Computed values

At the r²SCAN level, PtPd₂Fe in #123 shows an Im ε_inter at ħω = 3 eV of 14 and an Im ε_inter at ħω = 5 eV of 5.2.
At the r²SCAN level, ZnAu₆Ca₅ in #71 shows an average Bader volume of Ca of 13.6 Å^3, an average Bader volume of Au of 30.6 Å^3 and an average Bader volume of Zn of 14.5 Å^3.
According to r²SCAN, Rh₄TiSc₃ in #123 has a Sc-3d N(EF) per eV per Sc atom of 0.35, a Ti-3d N(EF) per eV per Ti atom of 1.47 and a Rh-4d N(EF) per eV per Rh atom of 0.48.
According to r²SCAN, CuFeSb₂ in #164 has a Bader partial charge averaged over Fe sites of 0.24 e, a Bader partial charge averaged over Cu sites of -0.03 e and a Bader partial charge averaged over Sb sites of -0.10 e.
According to r2SCAN+rVV10, ordered FeTe₀.₇₅Se₀.₂₅ in #1 has an electric field gradient Vzz at Se of -2.33 ×10²¹ V/m² and an asymmetry parameter η of the Se EFG tensor of 0.63.
According to r²SCAN, Ga₂Cu in #140 has an average Bader volume of Cu of 13.3 Å^3 and an average Bader volume of Ga of 15.7 Å^3.
At the r2SCAN+rVV10 level, C₄H₂₄Cl₇LuN₄ in #32 shows an average Bader volume of N of 13.3 Å^3, an average Bader volume of H of 4.7 Å^3, an average Bader volume of Lu of 13.1 Å^3, an average Bader volume of C of 10.0 Å^3 and an average Bader volume of Cl of 33.5 Å^3.
At the r²SCAN level, Nb₄Ti₂C₃P₃ in #15 shows a plasma energy ħω_p of 3.54 eV, a root-mean-square Fermi velocity of 5.12 ×10⁵ m/s, a product of electrical resistivity ρ and carrier mean free path λ of 20.8 ×10⁻¹⁶ Ω m², a plasma frequency along the direction where it is lowest of 3.48 eV, a largest intraband plasma frequency of 3.65 eV and a resistivity–mean free path product along the best axis of 20.6 ×10⁻¹⁶ Ω m².